Relaxed structures from a DFT study of In(acac)3 adsorbed on hydroxylated bixbyite In2O3(111), with 3.4 bridging OH per nm²

They can include metastable forms and reference structures, such as a clean host or a free molecule. Learned potentials proposed many of the starting structures, and made any amorphous part.

A slab (C15H33In49O84), relaxed in r2SCAN+rVV10 with the first 49 atoms held:
181
Lattice="14.3236 0 0 -7.1618 12.4046 0 0 0 35" pbc="T T F"
H 4.276 0.312 5.001
H 11.913 3.546 5
H 5.291 8.563 5
H 0.086 6.326 5.257
H -1.729 9.163 5.256
H 1.632 9.319 5.257
O 4.125 0.157 5.938
O 12.12 3.493 5.937
O 5.232 8.755 5.94
O -0.043 6.332 6.211
O 1.694 9.202 6.211
O -1.659 9.272 6.21
O 3.449 5.996 6.622
O -3.696 6.417 6.621
O 0.241 12.394 6.621
O 8.838 3.029 6.812
O 5.363 3.233 6.812
O 7.277 6.14 6.812
O 10.528 0.131 6.859
O 2.008 3.218 6.858
O 8.942 9.053 6.859
In -1.904 5.331 7.169
In 3.492 8.091 7.17
In -1.595 11.385 7.169
In 3.666 1.933 7.328
In 7.031 1.986 7.265
In 10.812 2.209 7.328
In 9.084 5.096 7.264
In 5.364 5.319 7.264
In 7 8.26 7.328
In -0.003 8.269 7.389
In 1.7 5.216 7.525
In -3.497 8.32 7.525
In 1.79 11.269 7.525
In 0.347 2.245 7.673
In -5.394 10.978 7.673
In 5.04 11.583 7.672
O 1.87 0.644 7.817
O 12.826 1.298 7.816
O 6.782 10.46 7.818
O -0.257 4.351 8.133
O 3.517 10.007 8.134
O -3.268 10.448 8.133
O 5.279 0.783 8.196
O 11.002 4.181 8.196
O 5.197 7.437 8.195
O -1.653 7.294 8.305
O 1.667 7.327 8.305
O -0.021 10.185 8.306
O 7.272 2.255 9.342
O 5.401 4.919 9.34
O 8.695 5.186 9.311
O 10.542 1.846 9.517
O 7.451 8.217 9.508
O 3.484 2.348 9.577
O 1.945 4.874 9.726
O -3.906 8.27 9.677
O 1.949 11.662 9.673
O -5.554 11.132 9.845
O 5.264 11.649 9.835
O 0.299 2.034 9.859
In 2.052 0.859 10.146
In 6.879 10.177 10.146
In 5.396 1.302 10.222
In 12.533 1.348 10.154
In 10.49 4.04 10.198
In 5.557 7.058 10.197
In -0.02 4.174 10.327
In -3.569 10.308 10.291
In 3.57 10.347 10.302
In 8.746 1.207 10.448
In 7.127 4.137 10.368
In 8.9 6.971 10.424
In 0.269 10.496 10.439
In 1.775 6.925 10.478
In -2.062 7.373 10.459
In 3.796 4.214 10.589
O 1.896 9.042 10.746
O -0.311 6.256 10.807
O -1.595 9.528 10.759
O -1.935 3.381 10.938
O 5.187 9.028 10.929
O -3.273 12.361 10.953
O 6.858 0.059 11.124
O 10.806 5.922 11.096
O 3.79 6.378 11.16
O 7.008 6.038 11.342
O 8.867 3.332 11.365
O 5.55 3.064 11.461
O 1.661 0.937 12.313
O 12.623 0.934 12.28
O 7.179 10.489 12.276
O 9.137 0.847 12.439
O 9.012 7.479 12.431
O 3.604 10.697 12.447
O 0.261 4.007 12.52
O -3.875 10.111 12.465
O 3.311 4.059 12.71
O 1.541 6.998 12.694
O -1.93 7.619 12.762
O 0.374 10.229 12.771
In 2.101 9.11 12.938
In -1.718 9.656 12.936
In -1.711 3.06 13.098
In -0.342 6.112 13.075
In 5.363 9.449 13.086
In -3.715 12.169 13.066
In 7.111 12.382 13.196
In 7.329 0.008 13.298
In 3.581 6.179 13.348
In 10.633 6.331 13.295
In 10.827 0.177 13.444
In 1.764 2.832 13.378
In 8.983 2.952 13.43
In 7.326 6.338 13.41
In 8.734 9.272 13.447
In 5.319 3.292 13.567
O -2.068 5.041 13.696
O 5.526 5.38 13.845
O 3.794 8.255 13.776
O -1.795 11.575 13.772
O 7.102 2.107 13.878
O 8.951 5.046 13.898
O 6.911 8.332 14.035
O 3.667 1.604 14.123
O 10.886 2.259 14.059
O -0.116 1.893 14.316
O -5.523 11.341 14.359
O 5.447 11.444 14.387
O -4.184 8.082 14.73
O 1.919 11.886 14.676
O -0.004 7.207 15.029
H 1.741 6.521 15.128
O 2.458 5.866 15.156
H -0.054 2.117 15.254
H 5.523 11.318 15.338
H -5.409 11.422 15.312
O 2.373 2.881 15.449
C 3.508 2.036 15.487
H -4.493 7.816 15.602
H 1.865 12.046 15.622
H -2.162 8.937 15.679
H 5.658 2.075 15.758
C 4.798 2.741 15.819
O -0.069 4.425 15.915
H 11.684 3.428 16.017
C -0.858 7.297 15.977
H -0.499 9.4 16.131
H 3.959 0.073 16.289
H 2.212 0.519 16.284
C -1.305 8.691 16.322
C 3.232 0.876 16.437
H 7.126 3.677 16.466
C -1.144 4.859 16.453
C -1.457 6.217 16.629
C 4.977 3.808 16.71
In 2.012 4.552 16.704
H 6.468 5.307 16.748
C -2.129 3.824 16.906
C 6.38 4.252 17.014
O 4.061 4.479 17.288
H -2.295 6.445 17.277
H -1.604 2.993 17.383
H -1.654 8.782 17.352
H 3.29 1.234 17.466
H 11.441 4.227 17.58
H 6.558 4.166 18.088
O 1.491 6.061 18.121
O 1.347 3.154 18.218
H -0.188 7.829 19.043
C 0.734 5.925 19.132
C 0.624 3.428 19.227
H -0.418 1.572 19.3
C 0.287 4.711 19.675
C 0.319 7.211 19.786
C 0.117 2.232 19.986
H 1.214 7.755 20.096
H 0.972 1.668 20.365
H -0.352 4.773 20.544
H -0.332 7.059 20.644
H -0.534 2.501 20.815

A slab (C15H33In49O84), relaxed in r2SCAN+rVV10 with the first 49 atoms held:
181
Lattice="14.3236 0 0 -7.1618 12.4046 0 0 0 35" pbc="T T F"
H 4.276 0.312 5.001
H 11.913 3.546 5
H 5.291 8.563 5
H 0.086 6.326 5.257
H -1.729 9.163 5.256
H 1.632 9.319 5.257
O 4.125 0.157 5.938
O 12.12 3.493 5.937
O 5.232 8.755 5.94
O -0.043 6.332 6.211
O 1.694 9.202 6.211
O -1.659 9.272 6.21
O 3.449 5.996 6.622
O -3.696 6.417 6.621
O 0.241 12.394 6.621
O 8.838 3.029 6.812
O 5.363 3.233 6.812
O 7.277 6.14 6.812
O 10.528 0.131 6.859
O 2.008 3.218 6.858
O 8.942 9.053 6.859
In -1.904 5.331 7.169
In 3.492 8.091 7.17
In -1.595 11.385 7.169
In 3.666 1.933 7.328
In 7.031 1.986 7.265
In 10.812 2.209 7.328
In 9.084 5.096 7.264
In 5.364 5.319 7.264
In 7 8.26 7.328
In -0.003 8.269 7.389
In 1.7 5.216 7.525
In -3.497 8.32 7.525
In 1.79 11.269 7.525
In 0.347 2.245 7.673
In -5.394 10.978 7.673
In 5.04 11.583 7.672
O 1.87 0.644 7.817
O 12.826 1.298 7.816
O 6.782 10.46 7.818
O -0.257 4.351 8.133
O 3.517 10.007 8.134
O -3.268 10.448 8.133
O 5.279 0.783 8.196
O 11.002 4.181 8.196
O 5.197 7.437 8.195
O -1.653 7.294 8.305
O 1.667 7.327 8.305
O -0.021 10.185 8.306
O 7.314 2.243 9.33
O 5.444 4.945 9.329
O 8.72 5.214 9.329
O 10.55 1.845 9.527
O 3.482 2.342 9.527
O 7.446 8.215 9.526
O 1.942 4.882 9.69
O -3.908 8.278 9.69
O 1.958 11.646 9.69
O 0.289 2.022 9.845
O -5.558 11.139 9.846
O 5.261 11.645 9.845
In 2.055 0.874 10.169
In 5.415 1.28 10.207
In 12.535 1.344 10.168
In 10.503 4.051 10.207
In 5.559 7.072 10.206
In 6.888 10.185 10.168
In 0.002 4.138 10.311
In -3.582 10.331 10.311
In 3.572 10.338 10.312
In 7.159 4.134 10.36
In 8.763 1.198 10.468
In 3.815 4.214 10.468
In 1.785 6.926 10.453
In 8.9 6.991 10.468
In -2.06 7.393 10.453
In 0.267 10.488 10.454
O -0.294 6.254 10.772
O 1.888 9.024 10.773
O -1.602 9.529 10.773
O -1.932 3.389 10.946
O 5.188 9.038 10.946
O -3.264 12.38 10.947
O 6.88 0.049 11.135
O 10.837 5.935 11.135
O 3.761 6.419 11.135
O 5.601 3.041 11.376
O 8.885 3.331 11.376
O 6.992 6.03 11.376
O 12.639 0.937 12.304
O 1.651 0.987 12.305
O 7.188 10.478 12.305
O 9.139 0.849 12.475
O 0.274 3.955 12.485
O 3.324 4.062 12.475
O 9.014 7.491 12.475
O -3.877 10.186 12.486
O 3.595 10.666 12.486
O 1.488 6.978 12.812
O -1.866 7.623 12.812
O 0.37 10.206 12.812
In -0.352 6.03 12.949
In 2.111 9.086 12.949
In -1.767 9.691 12.95
In -1.67 3.038 13.102
In 5.361 9.44 13.102
In -3.699 12.328 13.103
In 14.321 -0.001 13.229
In 7.333 0.003 13.326
In 3.494 6.049 13.325
In 10.65 6.351 13.325
In 8.961 2.949 13.444
In 5.232 3.167 13.444
In 7.285 6.286 13.444
In 10.849 0.17 13.482
In 1.881 2.921 13.482
In 8.748 9.312 13.482
O -2.01 5.048 13.768
O 3.79 8.141 13.768
O -1.788 11.618 13.769
O 7.05 2.119 13.904
O 8.96 5.047 13.904
O 5.469 5.237 13.904
O 3.684 1.829 14.05
O 10.893 2.277 14.049
O 6.9 8.296 14.048
O 0.016 1.942 14.386
O -5.492 11.416 14.387
O 5.467 11.449 14.386
O 2.172 4.776 14.714
O -4.116 8.132 14.714
O 1.935 11.899 14.714
H -0.18 1.871 15.341
H 5.627 11.316 15.342
H -5.459 11.621 15.342
H 2.384 4.71 15.649
H -4.277 7.982 15.65
H 1.886 12.114 15.65
H 4.166 0.654 15.807
H 11.667 3.298 15.803
H 5.646 8.462 15.806
H -1.078 3.956 16.236
H 4.276 9.489 16.231
H -3.207 11.361 16.243
C -2.016 3.584 16.65
C 5.069 8.869 16.65
C -3.064 12.361 16.655
O -0.893 1.553 17.051
O 6.257 10.862 17.053
O -5.385 12.397 17.055
H 5.036 -0.001 17.205
H -2.518 4.379 17.199
H 4.635 8.033 17.195
C 2.932 0.358 17.49
C 12.537 2.373 17.484
C 5.992 9.68 17.49
In 14.313 0.003 18.251
C 3.159 1.136 18.632
C 11.747 2.183 18.624
C 6.54 9.099 18.64
H 4.193 1.377 18.838
H 11.023 2.959 18.829
H 6.225 8.086 18.849
O 12.562 0.105 19.46
C 11.761 1.094 19.503
O 0.951 1.466 19.465
C 2.208 1.665 19.511
C 7.467 9.661 19.524
O 7.931 10.846 19.473
H 10.208 0.102 20.558
C 10.758 1.043 20.62
H 10.06 1.877 20.598
C 2.663 2.557 20.63
H 3.736 2.737 20.616
H 2.13 3.507 20.564
H 7.62 7.807 20.639
H 9.083 8.823 20.618
C 7.992 8.828 20.658
H 11.291 1.037 21.573
H 2.381 2.101 21.582
H 7.712 9.3 21.602

The free adsorbate (C15H21InO6), relaxed in r2SCAN+rVV10:
43
C15H21InO6
In 0.146 -0.086 -0.027
C -0.99 2.422 3.435
C -0.597 1.191 2.667
O -0.252 1.402 1.462
C -0.629 -0.052 3.314
C -0.258 -1.288 2.768
C -0.319 -2.515 3.634
O 0.145 -1.495 1.58
H -0.155 3.125 3.425
H -1.273 2.207 4.463
H -1.82 2.909 2.921
H -0.949 -0.054 4.347
H 0.666 -2.984 3.653
H -0.641 -2.299 4.65
H -1.004 -3.233 3.179
C -0.973 3.018 -2.974
C -1.138 1.854 -2.038
O -0.053 1.403 -1.552
C -2.428 1.368 -1.78
C -2.762 0.281 -0.961
C -4.207 -0.116 -0.832
O -1.951 -0.439 -0.298
H -0.534 3.852 -2.422
H -0.263 2.746 -3.756
H -1.911 3.335 -3.423
H -3.245 1.871 -2.277
H -4.318 -1.152 -1.154
H -4.49 -0.08 0.222
H -4.873 0.52 -1.41
C 1.813 -3.015 -2.895
C 1.792 -1.907 -1.88
O 0.64 -1.632 -1.416
C 2.997 -1.284 -1.529
C 3.163 -0.252 -0.597
C 4.543 0.286 -0.342
O 2.243 0.301 0.085
H 2.812 -3.225 -3.27
H 1.394 -3.916 -2.444
H 1.159 -2.744 -3.727
H 3.89 -1.641 -2.023
H 5.306 -0.212 -0.936
H 4.776 0.175 0.719
H 4.55 1.356 -0.558
